| crystal | space group | functional | cell volume per atom [Å³/atom] |
|---|---|---|---|
| Cu2ZnSiSe4 | I-4 | r2SCAN | 21.1 |
| Zr₄RbO₂N₃ | R3m, No. 160 | r2SCAN | 13.3 |
| lithium tantalum nitride Li₇Ta₁₁N₁₆ | P2/c, No. 13 | r2SCAN | 9.8 |
| lead zinc sulfide PbZn₁₁S₁₂ | C2, No. 5 | r²SCAN+rVV10 | 19.9 |